WC gives a (110) slab of SnP [No. 107] (13.5 Å thick layer) (remark: doubtful) a density of states within about 0.2 eV of the Fermi energy of 0.417 states/eV per atom.

DFT (PBE) predicts that a (0001) slab of hcp Cd [No. 194] (15.9 Å thick layer) (remark: doubtful: the k-mesh, or the interpolation on it, may be too coarse) has a density of states within about 0.2 eV of the Fermi energy of 0.324 states/eV per atom.

DFT (r2SCAN) gives a (11-20) slab of AlGa4As5 [No. 8] (8.1 Å thick layer) a surface energy γ of 0.74 J/m².

DFT-LDA predicts that the neutral Ga_i defect in Ga3AsSb2 [No. 156] (supercell of 24 atoms) has a density of states within about 0.4 eV of the Fermi energy of 0.119 states/eV per atom.

DFT (PBE) predicts that the neutral V_N defect in TaN [No. 187] (-2.4% biaxial strain in the (0001) plane, 36-atom supercell) has a density of states within about 0.4 eV of the Fermi energy of 0.157 states/eV per atom.

DFT (PBEsol) predicts that a neutral Se vacancy in Mg4S2SeTe [Cmmm] (32-atom cell) has an average displacement of first-nearest-neighbor atoms away from the defect site of -0.128 Å and a maximum host-atom displacement of 0.141 Å.

rev-vdW-DF2 predicts that an atomically thin sheet of ZrHfSeS5 [No. 6] (layer number N = 1) (remark: doubtful) has a CBM depth below vacuum of 4.98 eV.

DFT-LDA gives the neutral Zn_Mg defect (site 1 of 2) in HgZnCd4Mg2Te8 [No. 44] (32-atom cell, μi = μi(pure element)) (remark: doubtful: it includes the strain energy of another functional's geometry) an energy of formation of 1.09 eV.

AM05 gives PdPtSi2 [No. 6] (remark: doubtful: it includes the strain energy of another functional's geometry) a ΔHf of -0.70 eV/atom.

DFT (PBEsol) predicts that a (11-20) slab of Li2HCl [No. 166] (15.0 Å thick layer) has a vertical distance between the film's topmost and bottommost nuclei of 14.05 Å and a minimum interatomic distance of 1.917 Å.

DFT-LDA predicts that Ni3Pt2 [No. 12] has a density of states within about 0.4 eV of the Fermi energy of 1.530 states/eV per atom, a near-EF spin polarization of -39.34 % and a highest spin moment of any atom of 0.670 Bohr magnetons.

DFT (PBE) gives a (11-20) slab of ZnSiN2 [No. 156] (4.6 Å thick layer) a surface energy γ of 1.24 J/m².